Q: What does SevenNet-0 (machine-learned potential) give for a (001)-oriented orthorhombic Ta6Cr5Mn surface [Immm] (13.0 Å film)?
A: The specific surface energy is 3.02 J/m2.

Task: estimate the HSE06+BSE result for a free-standing 2D crystal of rhombohedral Lu2CCl2 [R-3m] (1 layer) (remark: doubtful).
Answer: lowest direct exciton binding energy 0.565 eV and first bright exciton energy E_X 1.361 eV

Q: What does r²SCAN give for trigonal W3IrPtAl3 [P3]?
A: The DOS within ~0.4 eV of E_F is 0.666 states/eV per atom.

Task: estimate the HSE result for Sb substituting for Bi (site 3 of 3) in Bi3InS6 [Cm] (1 in 9).
Answer: calculated largest eigenvalue gap in the neighborhood of the Fermi level 1.409 eV and calculated occupied-unoccupied gap 1.409 eV

Task: estimate the HSEsol result for a (010)-oriented monoclinic Sc4BBrCl4 surface [C2/m] (3.6 Å film) (remark: doubtful: it includes the strain energy of another functional's geometry).
Answer: specific surface energy 0.78 J/m2

Q: What does optB88-vdW give for Zr substituting for Hf (14-fold site) in Hf4O [C2/c] (1 in 24)?
A: The DOS within ~0.4 eV of E_F is 0.615 states/eV per atom.

Q: What does r²SCAN give for orthorhombic InGa4P4Sb [Imm2]?
A: The lattice parameter a is 3.986 Å, the length of lattice vector b is 20.22 Å, the lattice constant c is 5.645 Å, the theoretical density is 4.668 g/cm^3, the average nearest-neighbor distance is 2.410 Å and the average distance between P and its 4 nearest neighbours is 2.409 Å.

Q: What does v2-sregTM give for a neutral Zn-on-Zr antisite (site 2 of 2) in ScZr4Zn5 [P4/mmm] (40-atom cell)?
A: The DOS within ~0.4 eV of E_F is 0.703 states/eV per atom.

Task: estimate the GGA-PBEsol result for the neutral oxygen vacancy (5-fold site) in cubic Cd6SnO8 [Fm-3m] (30-atom cell, from the pure elements).
Answer: defect formation enthalpy ΔH_f 3.25 eV

Q: What does HSE give for niobium on the tantalum site (next to 10 Co and 2 Rh) in monoclinic Ta3RhCo8 [P2/m] (1 in 6)?
A: The substitutional energy is 0.37 eV.

Q: What does PET-OMat-S (machine-learned potential) give for ZnCd3STe3 [R3m]?
A: The K_0 is 40 GPa.

Q: What does HSEsol+SOC give for the (100) surface of Ag5F3Br2 [C2/m] (10.3 Å film)?
A: The calculated band-gap energy is 1.40 eV.

Task: estimate the r2SCAN+D3(BJ) result for a sheet of ZrPtSSe3 [Pm] (2 layers) (remark: doubtful).
Answer: E_vac − E_CBM 4.83 eV

Q: What does HSE give for Ir substituting for Ge in pyrite-type GeN2 [Pa-3] (1 in 8)?
A: The calculated largest eigenvalue gap in the neighborhood of the Fermi level is 2.821 eV and the calculated occupied-unoccupied gap is 0.000 eV.

Task: estimate the r²SCAN result for N substituting for O (4-fold site) in La2ScPdO6 [C2/m] (1 in 18).
Answer: substitutional energy 3.83 eV

Q: What does GGA-PBEsol give for a neutral yttrium antisite on the chromium site in tetragonal YMnCrSi2 [I-4m2] (25-atom cell)?
A: The DOS within ~0.4 eV of E_F is 0.833 states/eV per atom, the spin polarisation of the electronic states near the Fermi level is -18.02 %, the total spin magnetic moment of the cell is 1.348 Bohr magnetons and the largest local magnetic moment (spin contribution) is 2.041 Bohr magnetons.

Task: estimate the SevenNet-l3i5 (machine-learned potential) result for a (110)-oriented tetragonal Sc2NbZn surface [P4/mmm] (8.7 Å film).
Answer: specific surface energy 0.59 J/m2

Task: estimate the GGA-PBEsol result for monoclinic CaLi4As2 [C2/m].
Answer: lattice parameter a 7.515 Å, length of lattice vector b 4.340 Å, lattice constant c 8.029 Å, theoretical density 2.906 g/cm^3, average nearest-neighbor distance 2.633 Å and average distance between As and its 10 nearest neighbours 2.796 Å

Q: What does GGA-PBEsol give for orthorhombic CdMg2O3 [Cmc2_1] (remark: doubtful)?
A: The hole eff. mass (directional harmonic avg.) is 1.146 m_e.

Task: estimate the HSE result for a neutral Ga vacancy (site 1 of 3) in La2Rh3AuGa4 [P-4m2] (30-atom cell, from the pure elements) (remark: doubtful: it includes the strain energy of another functional's geometry).
Answer: defect formation enthalpy ΔH_f 1.45 eV

Task: estimate the PET-OMat-S (machine-learned potential) result for tin on the germanium site in tetragonal GeSe2 [I-42d] (1 in 10).
Answer: substitutional energy -0.16 eV

Q: What does r²SCAN give for a (101)-oriented tetragonal RbCaCl3 surface [P4/mbm] (8.7 Å film)?
A: The specific surface energy is 0.36 J/m2.

Q: What does r²SCAN give for tetragonal Ir3Rh2 [I4/mmm]?
A: The lattice parameter a is 2.703 Å and the lattice constant c is 19.18 Å.

Task: estimate the WC result for the neutral tantalum vacancy (next to 1 Au, 3 Ta and 12 V) in trigonal Ta3V8Au [P3m1] (36-atom cell).
Answer: DOS within ~0.4 eV of E_F 1.113 states/eV per atom